Crystal  Symmetry  System  Theory  Remark  Result
Si diffusion in fcc Ir (bulk)  -  -  DFT (PBEsol)  the same calculation in r2SCAN missed its lab check  relative stability of substitutional Si (energy above the lowest-energy Si state there) 0.00 eV; excess energy of the Si_Ir–V_Ir defect complex over the most favorable Si state there 1.73 eV
Ta  Im-3m  S on Ta's site  RPBE  the same calculation in PBEsol missed its lab check  V_rel -0.5 Å³; lower bound over defect orientations of the formation energy change per unit tensile biaxial strain in the (110) plane -6 meV/%; maximum dE_f/dε over defect orientations for biaxial tensile strain in the (110) plane 11 meV/%; strain derivative of the defect formation energy for uniaxial stress along [100] (tensile strain positive), minimum over defect orientations -15 meV/%; dE_f/dε for uniaxial stress ∥ [100] (ε > 0 in tension, max. over orientations) 9 meV/%
a (111) superlattice of rock-salt SrO and BaO  -  3 and 1 cation planes in turn, stress-free, space group R-3m, pseudocubic axes a ≤ b ≤ c, single domain at 0 K and fixed strain  DFT (PBEsol)  not checked against measurements  lowest principal value of the static dielectric constant κ 25.6; second-largest principal static dielectric constant 27.8; max. principal static k-value 27.8
orthorhombic In₄NiCa  Cmcm, orthorhombic  -  LAK  not checked against measurements  ballistic conductance per unit area across the (111) plane 0.520 ×10¹⁵ S/m²; orientation-averaged ballistic conductance per unit area 0.459 ×10¹⁵ S/m²
amorphous InGaZnO₄ with 6.9 OH/nm²  -  band of the bend of OH bonded to Hf and In (the higher in wavenumber of 2 such; one mode per cell) at the reacting site before the step O-HfCl3* + H2O → O-HfCl2(OH)* + HCl (earlier: HfCl4 binds at O-H and loses Cl as HCl), 1.2 nm² cell  r²SCAN+rVV10  such values missed their lab check in r2SCAN+rVV10; one small patch, and a learned potential made the glass; other bonds also changed, which the equation doesn't show  harmonic frequency 1218 1/cm; harmonic band position after H → D exchange 881 1/cm
amorphous In-Zn oxide (In:Zn = 2:1)  -  In atom (bonded to 6 O; 3.34 Å from the defect) at interstitial H (charge -1; as a hydroxyl; nearest metals In at 2.4 Å, In at 2.7 Å, In at 2.7 Å, In at 3.3 Å and In at 3.4 Å)  DFT (r2SCAN)  not checked against measurements; a learned potential made the glass; it may ionize in a larger cell; metals trap two of the electrons, and in HSE06 such forms are almost never as stable as charge +1; without the cell's charged background, about 0.2 eV higher per unit of positive charge; with the core hole its sign may differ  initial-state contribution to the In 1s binding energy shift from the average over In atoms in the defect-free film 0.11 eV; ΔEB(In 1s, initial state) with respect to the same site in the defect-free cell 0.12 eV
amorphous Ga-Zn-O with Ga:Zn = 1:5  -  Ga atom (bonded to 4 O; 3.12 Å from the defect) at an O vacancy (charge 0; the missing O was bonded to 1 Ga and 2 Zn; nearest metals Ga at 1.5 Å, Zn at 1.5 Å, Zn at 1.8 Å, Ga at 3.1 Å and Zn at 3.2 Å)  LAK on r²SCAN geometries  such values missed their lab check; a learned potential made the glass  ⁷¹Ga NMR quadrupolar coupling parameter C_Q -10.7 MHz
clean (111) surface of platinum  -  O atom (bonded to Mo) of intact adsorbed MoO2Cl2, coverage 0.94 per nm²  r²SCAN ΔSCF on r²SCAN+rVV10 geometries  not checked against measurements; partly dissociated, with a bond stretched by over 18%  ΔBE(O 1s) vs. O bonded to Mo in MoO₂Cl₂(g) (adsorbate-free surface work function Φ added) -3.08 eV; O 1s BE shift, initial-state part (adsorbate-free surface WF added, reference: O bonded to Mo in gas-phase MoO₂Cl₂) -0.18 eV; O 1s BE shift due to final-state effects, referenced to O bound to Mo in MoO₂Cl₂ vapor (WF of the adsorbate-free surface added to the BE) -2.90 eV
monoclinic hafnium oxide  -  Sc_{Hf}–Mg_{Hf} complex, charge 0, spin 1/2, about C1 symmetry, nucleus: O with 1 O at 1.33 Å, 1 Sc at 2.28 Å, 1 Hf at 2.30 Å and 1 Mg at 2.44 Å, with the most spin  hybrid DFT (HSE06)  the sign means little, as η is near 1  ¹⁷O nuclear quadrupole coupling e²Qq/h -14.2 MHz; EFG asymmetry (Vxx − Vyy)/Vzz 0.95
cubic yttrium oxide  -  Ge_{Y}–Ge_{Y} complex, charge -1, spin 1/2, on the Y site with 6 O at a mean 2.28 Å and the Y site with 6 O at a mean 2.28 Å, about C1 symmetry, nucleus: O with 1 Ge at 1.87 Å and 3 Y at 2.36 to 2.45 Å, 1.87 Å from the atom with the most spin  DD-PBE0 on HSE06 geometries  this charge is never the stable one  ¹⁷O Fermi contact term -74.1 MHz; anisotropic part b of the ¹⁷O hyperfine interaction (A∥ = a_iso + 2b) -17.3 MHz; ¹⁷O nuclear quadrupole coupling e²Qq/h -4.43 MHz; spin density integrated over the atom's Voronoi cell 0.107 electrons
the aqueous cleavage of the Si-Si bond of Si(OH)3-SiH2SiH3 (a cluster model of silicon) by OH⁻  -  3 further explicit waters, etchant at 1 mol/L, associative path  DLPNO-CCSD(T)/CBS//B3LYP-D4 plus ωB97M-V/SMD solvation  this method missed its lab check  Δ‡G at 25 °C (greatest increase from the reactants or any preceding local minimum) 53.4 kJ/mol; log₁₀(k_TST/s⁻¹) per bond (25 °C, [etchant] = 1 M) 3.4
cubic C (carbon)  Fd3̄m, cubic  point defect Co_{C}, charge 0, spin 1/2, about C2v symmetry, nucleus: C with 4 C at 1.51 to 1.55 Å, 2.62 Å from the atom with the most spin, mean of 4 alike  r²SCAN on HSE06 geometries  in a test radical the isotropic part was over 25% off the all-electron value  ¹³C isotropic hyperfine parameter a_iso 11.6 MHz; dipolar part of the ¹³C hyperfine interaction, (A∥ − A_iso)/2 1.64 MHz
cubic Al₃InAs₄  P4̄3m, cubic  point defect Pt_{In}, an ordered alloy, with the pure elements as reservoirs  rev-vdW-DF2 with HSE06 band edges  not checked against measurements  formation energy for EF in the middle of the band gap 1.84 eV; equilibrium charge state for a mid-gap Fermi level 0.00 e
vacancy-compensated Pr-doped Pca2₁ Hf₀.₅Zr₀.₅O₂, Pr on 6.25% of cation sites and vacancies on 1.56% of O sites  -  stress-free, one quasi-random Hf15Zr15Pr2O63 cell, uniform polarization reversal through the tetragonal structure  DFT-LDA  not checked against measurements; the tetragonal structure is distorted  polarization switching barrier 49.3 meV per formula unit; ΔE between final and initial polarization states, E_final − E_initial, with dopants kept on their original sites 32.6 meV per formula unit; spontaneous polarization Ps (half the switched charge along c) 50.1 μC/cm²
gas-phase dissociative electron attachment e⁻ + SbMe2(NEtMe) → SbMe2⁻ + NEtMe  -  -  PBE0-D3(BJ)//ωB97X-D3(BJ)  not checked against measurements  minimum energy thermochemically required for the reaction at 0 K 1.31 eV
reaction Si3H8* → SiH3SiH2SiH2* + H* on Si-terminated IrSi(011) (axes b < a < c) precovered with 2.5 CH2CHCH2 per nm²  -  1.57 nm² cell  optB88-vdW//rev-vdW-DF2  the same calculation in rev-vdW-DF2 missed its lab check on clean surfaces' barriers; it may split as it lands; the saddle has no imaginary mode on a rigid slab; the layer rearranges into a higher form than its reference, and a lower one may exist; the saddle is mainly another motion than the bond's breaking  reaction barrier measured from the adsorbed reactant 0.48 eV
non-crystalline SiO₂ bearing 4.1 fluorine atoms per nm²  -  etch step (*O)2SiF2 + CHF3(g) → (*O)SiF3 + *OCHF2 (CHF3 breaking the Si-O back bond; once the site has reacted with 1 HF), at the Si that starts bonded to F at 1.56, F at 1.57, O at 1.60 and O at 1.60 Å, whose 1.60 Å bond breaks, 1.45 nm² cell  r²SCAN+rVV10  one patch of a glass that a learned potential made; one site of one small amorphous model; the surface is metastable, as it has a lower form  newly formed Si–F bond distance in the product state 1.56 Å; newly formed O–C bond distance in the product state 1.37 Å
substitutional Pd on the Ta site in amorphous Ta₅₀N₃₂O₁₈  -  mean over sites  DFT (r2SCAN)  a learned potential made the glass  Pd Bader charge -0.43 e; VB(Pd) 16.7 Å³; Pd magnetic moment 0 μ_B; dNN of Pd 2.19 Å
alpha-alumina  R3̄c, rhombohedral  point defect Os_{Al}, charge -2, spin 1/2, about C1 symmetry, nucleus: Os with 6 O at 2.08 to 2.39 Å, part of the defect and with the most spin  DD-PBE0 on HSE06 geometries  this charge is never the stable one  spin density integrated over the atom's Voronoi cell 0.714 electrons
Zn substituting for Al at the (211) twin boundary in θ-CuAl2  -  one solute atom per 0.74 nm²  DFT (PBEsol)  not checked against measurements  Δ(2γ_int) per solute atom in the Rice-Wang model, solute at its most stable site on either fracture surface (negative = embrittling) -0.18 eV
Ga solute at the (101̄2)[12̄10] symmetrical tilt grain boundary in hcp Ru  -  one solute atom per 0.69 nm²  DFT (PBEsol)  only its sign in r2SCAN was checked against measurements  Δ(2γ_int) per solute atom in the Rice-Wang model, solute at its most stable site on either fracture surface (negative = embrittling) -1.24 eV
clean Al(110) surface after addition of 1.1 Cl/nm²  -  recoil ejection of AlCl from the surface, kick along the outward normal to the group fragment of 1 Al and 1 Cl as a whole, which has 7 Al-Al bonds to the surface and whose Al lies 2.15 Å below the highest atom, 0.90 nm² cell at 0 K  RPBE on r²SCAN geometries  the same calculation in r2SCAN missed its lab check on differences between elements' cohesive energies  frozen-atom removal energy (to take neutral fragment of 1 Al and 1 Cl far away with every atom frozen) 1.80 eV
intermediate of the gas-phase ligand exchange AlH(CH3)2 + Al(N(CH3)2)3 → Al(N(CH3)2)(CH3)2 + AlH(N(CH3)2)2  -  singlet, with both the old and the new bonds  ωB97M-V//ωB97X-D3(BJ)  not checked against measurements  enthalpy change from the free reactants at 298 K -170.5 kJ/mol
surface reaction C₂H₂_ads → CHC_ads + H_ads on tetragonal MoSi₂(110) terminated by both Mo and Si atoms  -  -  rev-vdW-DF2  -  C-H separation at the saddle point for the dissociating bond 1.69 Å; TS imaginary mode frequency with a frozen slab (absolute value) 827 1/cm; net adsorbate charge at the transition state from Bader analysis -1.82 e; zero-point energy correction to the forward activation energy -0.20 eV
vacancy-compensated Sc-doped Pca2₁ HfO₂, Sc on 6.25% of cation sites and vacancies on 1.56% of O sites  -  (111) film at 0% biaxial strain, one quasi-random Hf30Sc2O63 cell, uniform polarization reversal with oxygen crossing the cation planes, through Pbcm  r²SCAN+rVV10  this method missed its lab check; real films switch at far lower fields  intrinsic Ec from the steepest slope of the path (forward) 18.8 MV/cm; intrinsic switching field from the maximum slope of the energy path, backward 18.1 MV/cm
diamond cubic Si  Fd-3m  interstitial Co, charge 0, spin 1/2, about D3d symmetry, nucleus: Si with 4 Si at 2.36 Å, 5.9 Å from the atom with the most spin, mean of 12 alike  DD-PBE0 on HSE06 geometries  not HSE06's ground state  spin density integrated over the atom's Voronoi cell -0.002 electrons
otherwise chlorine-terminated Ge(001) 2x1 surface  -  reaction Si3H8(g) → Si2H5* + SiH3* (dissociative adsorption) at the two atoms of one dimer (bare Ge and bare Ge), 2.56 nm² cell  HSE06-D3(BJ)//r²SCAN+rVV10 with a ωB97M-V cluster correction  not checked against measurements  E_ads of the unreacted molecule (negative = bound) -1.16 eV
tetragonal W₂N (ditungsten nitride)  I4₁/amd, tetragonal  freestanding (101) thin film (t = 1.13 nm), 18 atomic layers, both faces W-terminated and cut 0.94 Å above the next N/W layer, 300 K, current along [1-1-1]  PBEsol + non-self-consistent spin-orbit coupling on rescaled r²SCAN geometries  not checked against measurements; functionals differ widely on its moments  ballistic conductance per unit width for a Fermi level shift of -0.2 eV 5.29 G₀/nm; ballistic conductance per unit width for a Fermi level shift of -0.1 eV 5.34 G₀/nm; ballistic conductance per unit width for a Fermi level shift of +0.1 eV 5.21 G₀/nm; ballistic conductance per unit width for a Fermi level shift of +0.2 eV 4.91 G₀/nm
polar orthorhombic (Pca21) ZrO2  -  clamped to the polar phase's (101) plane at -1% biaxial strain, in its own lowest orientation  DFT (PBEsol)  not checked against measurements  energy relative to the polar orthorhombic Pca2_1 film 0.0 meV per formula unit
pre-reaction complex of the gas-phase ligand exchange InH₂F + AlH₃ → InH₃ + AlH₂F  -  singlet  PBE0-D3(BJ)//ωB97X-D3(BJ)  not checked against measurements  enthalpy change from the free reactants at 298 K -98.7 kJ/mol
near-interfacial V_O in an amorphous ZrO₂/SiO₂ bilayer, both layers amorphous  -  4.7 Å into the amorphous ZrO2 from interface 2, at a site bonded to 2 Zr  DFT (r2SCAN)  one site in one model; includes a wider rearrangement of the stack; not converged with the cell's size; an unsure charge correction; a lower structure may be missing; the same calculation in HSE06 missed its lab check  U_eff (q = +1) -0.34 eV
CH₃CCH₂ on the Ni/Si-terminated NiSi(010) surface (b < a < c setting)  -  -  r²SCAN+rVV10//rev-vdW-DF2  the same calculation in rev-vdW-DF2 missed its lab check  formation energy (reference species: CH₄(g), H₂(g)) 1.95 eV